Computed values

Crystal & Space group & System & Functional & Remark & Result \\
\hline
HF-induced splitting of Si(OH)F$_2$-OSiH$_3$ (SiO$_2$ model cluster) at its Si–O bond under aqueous conditions & - & 2 extra explicit H2O, [etchant] = 1 M, associative pathway & ωB97M-V/SMD//B3LYP-D4 & this method missed its lab check; the change with temperature is unreliable & Gibbs energy of activation at 80 °C taken as the largest increase from the reactants or any preceding minimum 45.3 kJ mol⁻¹; log10(k$_{Eyring}$/s⁻¹) per bond at 80 °C with 1 mol/L etchant 6.2 \\
aqueous etching reaction in which HF acts with H$_3$PO$_4$ to split the Si–N bond of Si(OH)F$_2$-NHSiH$_3$ (a model cluster for Si3N4) & - & microsolvated by 3 additional H2O, c(preassociated etchant) = 1 mol/L, associative path & ωB97M-V/SMD//B3LYP-D4 & this method missed its lab check; no saddle was found, so a constrained structure stands in for it & electronic energy of the silicon–nitrogen bond cleavage transition state (TS3) referenced to the infinitely separated reactants -63.6 kJ mol⁻¹ \\
fluorinated monoclinic HfO2(-111), with 18.3 F per nm² & - & adsorbed atomic O, coverage 0.76 per nm² & r2SCAN on r2SCAN+rVV10 geometries & the surface is metastable, as it has a lower form; a bond of the surface opens & change in vacuum level on adsorption (after minus before) -0.23 eV \\
α-cristobalite SiO$_2$(101) surface with 4.9 Si-CH$_3$ groups per nm² & - & etch step (*O)3Si(CH3) + HF(g) + NH3(g) → (*O)2SiF(CH3) + *OH + NH3(g) (HF breaking the Si-O back bond, with NH3 as the proton's relay), cell area 1.63 nm² & HSE06-D3(BJ)//r2SCAN+rVV10 with a ωB97M-V cluster correction & not checked against measurements; a better way to the gas may need less & desorption energy E$_{des}$ of the volatile product 0.16 eV \\
fluorinated α-Al2O3(0001), with 15.3 bridging F per nm², after adsorbing 5.8 HF per nm² & - & 1.37 nm² cell & r2SCAN+rVV10 & a rebuilt layer, which a real surface needn't reach & valence band maximum of the slab's upper half relative to vacuum -7.80 eV; LUMO energy of the top half of the slab with respect to the vacuum level -1.21 eV \\
S_Ni at the Si-terminated NiSi$_2$(111)/Ta-terminated WC-type TaN(0001) coincidence interface & - & area per solute 0.88 nm², supercell with 7:12 surface cells, rotation angle 10.9°, in-plane strains in TaN of -1% and -1% & RPBE & not checked against measurements; an idealized interface, with no sites tried inside the TaN; the solute relaxes over 1 Å off that site & solute segregation energy to the energetically preferred site from a substitutional site in bulk NiSi$_2$ (negative if bound) -2.23 eV \\
Ti at the coincidence interface of Mo(110) with Ti(0001) & - & one solute atom per 1.05 nm², matched at 15:14 surface cells, rotated by 0.4°, Ti strained by 1.4% and -0.6% & DFT (PBEsol) & the same calculation in r2SCAN missed its lab check; an idealized interface, with no sites tried inside the Ti; the partner has distorted; a lower, rearranged form isn't counted & free-surface minus interface segregation energy per solute atom (Rice-Wang, negative = embrittling), with the solute on the Ti fracture surface 1.44 eV \\
Ru(CH2CHCH2)2(cod) adsorbed on Ru(0001) precovered with 10.1 H per nm² & - & 1.59 nm² cell, cod: 1,5-cyclooctadiene & optB88-vdW//rev-vdW-DF2 & the same calculation in rev-vdW-DF2 missed its lab check on clean surfaces; it may split as it lands; the search may have missed a lower arrangement of the layer & weakening of adsorption relative to the clean surface (positive if weaker) 0.13 eV \\
amorphous ZrF4 & - & reaction Zr(C2H5)2* + F* + C2H6(g) → Zr(C2H5)3* + HF(g) at a top Zr atom (originally bonded to 6 F), 1.39 nm² cell & ωB97M-V//r2SCAN+rVV10 & not checked against measurements; one site of one small amorphous model & ΔE of ligand uptake 2.85 eV \\
hexagonal Os & P6$_3$/mmc, no. 194 & Ga diffusion via vacancies, Os-site substitutional–vacancy pair, vacancy also on the Os site & RPBE on r2SCAN geometries & the same calculation in r2SCAN missed its lab check on differences between solutes & diffusion activation energy at the equilibrium vacancy concentration 5.45 eV; activation energy of diffusion at a fixed vacancy concentration 2.37 eV \\
gas-phase dissociative ionization e⁻ + BCl(NMe2) → BCl + NMe2⁺ (rearranged) + 2 e⁻ & - & - & CCSD(T)//ωB97X-D3(BJ) & not checked against measurements & 0 K thermochemical threshold energy 9.30 eV \\
cuprite Cu$_2$O & - & H$_{\mathrm{i}}$ defect, total spin moment of 0 μB in the +1 charge state and 1 μB in the 0 charge state, with a metastable structure in the 0 charge state & HISS & one vibration describes it poorly; from an extrapolated curve; such values missed their lab check & mean number of phonons emitted (Huang–Rhys factor) on relaxing in charge state 0 from the charge +1 geometry 70 \\
indium zinc oxide (amorphous, 1 In per 3 Zn) & - & O atom (bonded to 4 Zn; 3.88 Å from the defect) at an O vacancy holding two H (charge 0; as two H on metals; the missing O was bonded to 3 In and 1 Zn; nearest metals In at 1.7 Å, Zn at 2.3 Å, In at 2.4 Å, In at 2.7 Å and In at 3.6 Å) & r2SCAN meta-GGA & such values missed their lab check; a learned potential made the glass & nuclear quadrupole coupling constant C_Q of ¹⁷O -2.55 MHz; EFG asymmetry parameter η 0.64 \\
H/Si(110) at a coverage of one H on every top-layer Si atom & - & etch step (*Si)Si(OH)3 + HF(g) → *SiH + SiF(OH)3(g) (HF breaking the last Si-Si back bond; once the site has reacted with 2 H2O), cell area 1.25 nm² & transition-state theory on r2SCAN+rVV10 & this method missed its lab check on barriers & log10 of the reaction rate per free site in s⁻¹ from the gas phase at 1 Torr and 25 °C -15.0; log10 of the reaction rate per free site in s⁻¹ from the gas phase at 1 Torr and 250 °C -7.4; log10 of the reaction rate per free site in s⁻¹ from the gas phase at 1 Torr and 600 °C -3.3; common logarithm of the rate coefficient in s⁻¹ for crossing the barrier from the adsorbed state at 25 °C -13.1; common logarithm of the rate coefficient in s⁻¹ for crossing the barrier from the adsorbed state at 250 °C -2.2; common logarithm of the rate coefficient in s⁻¹ for crossing the barrier from the adsorbed state at 600 °C 3.6 \\
indium zinc oxide (amorphous, 2 In per 1 Zn) & - & O atom (bonded to 2 In and 1 Zn; 2.91 Å from the defect) at an O vacancy (charge 0; the missing O was bonded to 3 In and 1 Zn; nearest metals Zn at 1.8 Å, In at 1.8 Å, In at 2.5 Å, In at 2.7 Å and Zn at 3.8 Å) & HSE06 on r2SCAN geometries & such values missed their lab check; a learned potential made the glass & nuclear quadrupole coupling constant C_Q of ¹⁷O 5.71 MHz \\
a free-standing (010) film of 6 cation layers cut from polar orthorhombic (Pca21) HfO2 & - & polar axis c, 2×1 cell, bare, doped with 2 La for Hf and 1 O vacancy per 53 Å² cell, dopants in the outermost cation layer at the face with the higher vacuum level before doping & one-shot HSE06 on r2SCAN+rVV10 orbitals and geometries & not checked against measurements; includes a lasting rearrangement of the host; the k-mesh can miss a band edge & ionization energy of the face with the higher pre-doping vacuum level 6.55 eV; IP (face with the lower vacuum level prior to doping) 8.89 eV; χ, face with the higher vacuum level pre-doping 1.40 eV; electron affinity at the face with the lower pre-doping vacuum level 3.74 eV; theoretical band gap (counting any surface states) 5.15 eV \\
4H-SiC & - & nearest-neighbor P$_{\mathrm{C}}$–C$_{\mathrm{i}}$ pair, C(h) site, total magnetization 1 μ_B (q = 0) and 0 μ_B (q = -1) & DD-r2SCAN + one-dimensional multiphonon theory with HSE06 coupling & such values missed their lab check badly, and real capture can be far faster & σ$_n$(T = 300 K) for direct multiphonon capture of an electron at a defect of charge 0 8.3e-17 cm² \\
single Hf atom adsorbed at a close-packed step of Rh(100) & - & - & DFT (PBEsol) & - & ΔE(terrace → step foot) -0.536 eV \\
O vacancy plus H close to the interface between orthorhombic-phase Hf$_{0.5}$Zr$_{0.5}$O$_2$(100) and amorphous SiO$_2$ & - & located 3.0 Å inside the orthorhombic Hf$_{0.5}$Zr$_{0.5}$O$_2$ layer from interface 1 & HSE06 hybrid DFT & one site in one model; shallow levels aren't counted; the passivant doesn't stay bonded at the defect; a nearby site is lower; a lower state of another sort isn't counted; includes a wider rearrangement of the stack; its depth differs with its charge & lowest-energy charge state with the Fermi level at the valence-band maximum of orthorhombic Hf$_{0.5}$Zr$_{0.5}$O$_2$ 3 e; thermodynamically stable charge state at E$_F$ = E$_{CBM}$ of orthorhombic Hf$_{0.5}$Zr$_{0.5}$O$_2$ -1 e \\
amorphous In-Ga oxide (In:Ga = 1:2) & - & In atom (bonded to 6 O; 3.27 Å from the defect) at interstitial H (charge +1; as a hydroxyl; nearest metals Ga at 2.3 Å, Ga at 2.4 Å, In at 2.5 Å, Ga at 3.0 Å and In at 3.0 Å) & r2SCAN meta-GGA & not checked against measurements; a learned potential made the glass; without the cell's charged background, about 0.2 eV higher per unit of positive charge; with the core hole its sign may differ & initial-state contribution to the In 1s binding energy shift from the average over In atoms in the defect-free film -0.51 eV; ΔE$_B$(In 1s, initial state) with respect to the same site in the defect-free cell 0.14 eV \\
cubic BAs & - & H$_{\mathrm{i}}$ defect, total spin moment of 1 μB in the 0 charge state and 0 μB in the -1 charge state, with a metastable structure in the -1 charge state & r2SCAN meta-GGA & such values missed their lab check & spectral width of the emission at T = 0 K (h⁺ capture, initial q = -1) 0.14 eV \\
Nb on Mo's site beside C on S's site in free-standing monolayer 2H-MoS2 & - & - & HSE06 hybrid DFT & not checked against measurements & E$_{bind}$ (energy cost of separating the pair) for neutral pair from neutral constituents 0.08 eV \\
In-Ga-Zn oxide (amorphous, 1:1:2 metal atomic ratio) & - & O atom (bonded to 1 Ga and 2 Zn; to 1 In, 1 Ga and 2 Zn without the defect; 2.75 Å from the defect) at an O vacancy (charge +2; the missing O was bonded to 1 In and 2 Zn; nearest metals Zn at 2.0 Å, Zn at 2.4 Å, In at 2.7 Å, Ga at 3.1 Å and Ga at 3.5 Å) & LAK on r2SCAN geometries & such values missed their lab check; a learned potential made the glass & nuclear quadrupole coupling constant C_Q of ¹⁷O 3.07 MHz \\
bare wz-ZnO(10$\bar{1}$0) surface & - & reaction Hf(NMe2)4 → Hf(NMe2)3* + NMe2* (dissociative adsorption), 1.34 nm² supercell & r2SCAN+rVV10 & this method missed its lab check on barriers; a higher saddle may lie on the way; crowded by its periodic images; the saddle covers only a later part of the step; the saddle covers only part of the step & activation energy for the back reaction 0.10 eV \\